We ran r²SCAN+rVV10 on Sr2HfNbO6 (P4/mmm) and found that its volume is 13.6 Å³ per atom. When BN (Fmm2) (+0.75% biaxial strain in the (010) plane) is calculated with GW (G0W0@PBE), the calculated band gap is 4.86 eV. Measurements on unstrained BN (hexagonal, P63/mmc) find a band gap of 6.4 eV (approximate). We ran PBE0 on Pb2HfTiO6 (Amm2) and found that its calculated smallest direct gap is 4.341 eV. When Ta8C5 (R-3m) is calculated with SevenNet-0 (machine-learned potential), the shear modulus (Hill average) is 93.67 GPa, the Young's modulus (Hill average) is 252.5 GPa, the elastic constant C11 is 398.3 GPa, the elastic constant C12 is 200.1 GPa, the elastic constant C13 is 223.9 GPa and the elastic constant C33 is 402.1 GPa. We ran DFT (PBEsol) on NiZr3Si4 (Pm) and found that its mean distance from the Zr site to its first shell of neighbours is 2.839 Å. We ran DFT (PBEsol) on an atomically thin sheet of vanadium(IV) selenide (constrained to the NbSe2 lattice) and found that its largest spin moment on one atom is 0.961 μB. When ZnSiBi2 (R3m) is calculated with revPBE (remark: doubtful: it includes the strain energy of another functional's geometry), the formation energy is 0.23 eV per atom. We ran PBE+D3(BJ) on Mo2Sn2SSe7 (P3m1) and found that its density is 6.425 g/cm³, its mean distance to the nearest neighbour is 2.622 Å, its lattice constant a is 3.487 Å, its lattice constant c is 24.89 Å and its mean distance from the Sn site to its 6 nearest neighbours is 2.699 Å. When PbSnTi2O6 (P4/mmm) (on the lattice of PbSnZr2O6) is calculated with DFT (PBEsol), the mean distance to the nearest neighbour is 2.233 Å and the mean distance from the Ti site to its 6 nearest neighbours is 2.068 Å. When Li6SiWTe8 (P-42m) is calculated with PET-OMAD-S (machine-learned potential) (remark: without LO-TO splitting), the highest zone-center phonon frequency is 373 cm⁻¹. When Fe8Zn3SnO16 (P-4m2) is calculated with PBE+U, the formation energy is -1.71 eV per atom. We ran DFT (LDA) on MgHgS2 (P6_3mc) and found that its bulk modulus is 62 GPa. When AlInY6N8 (C2/m) (+0.75% [100] uniaxial strain) is calculated with PET-OMAD-S (machine-learned potential), the lowest optical phonon at the zone centre (negative if imaginary) is -66.93 cm⁻¹. When GaScN2 (R-3m) is calculated with DFT (PBE), the calculated smallest direct gap is 2.906 eV. We ran DFT (PBE) on SnSi4C5 (R3m) (+3% (0001) biaxial strain) and found that its strain normal to the (0001) plane is -0.656 %. When Ni6Co3Fe2Mn (Pmm2) is calculated with PET-OMat-S (machine-learned potential), the lowest optical phonon at the zone centre (negative if imaginary) is 114.5 cm⁻¹. We ran rev-vdW-DF2 on ZnSn2CaSe4 (P4mm) and found that its volume is 25.9 Å³ per atom. We ran SevenNet-l3i5 (machine-learned potential) on Al7Ni3Co4 (P3m1) and found that its lowest optical phonon at the zone centre (negative if imaginary) is 31.09 cm⁻¹. We ran MS2 on ZrWS3Se (P3m1) and found that its density of states within about 0.2 eV of the Fermi level is 0.271 states/eV per atom. We ran HSE06@PBE on hafnium disulphide (P2_1/c) and found that its calculated band gap is 1.71 eV. Measurements on HfS2 (P-3m1) find a band gap of 2.0 eV (indirect). When a sheet of TiVP2S6 (-1.6% biaxial strain in its plane) is calculated with DFT (LDA), the work function is 4.46 eV. When Sr2ScReO6 (Fm-3m) (+2.25% biaxial strain in the (001) plane, other dimensions held) is calculated with optB86b-vdW (remark: doubtful), the spin polarisation near the Fermi level is 30.32 % and the largest spin moment on one atom is 0.647 μB. When IrLaP (I4_1md) (-1.5% (110) biaxial strain) is calculated with SCAN, the density of states within about 0.2 eV of the Fermi level is 0.656 states/eV per atom. When SnGeSi2P4 (I-4) is calculated with RPBE, the density of states within about 0.2 eV of the Fermi level is 0.308 states/eV per atom.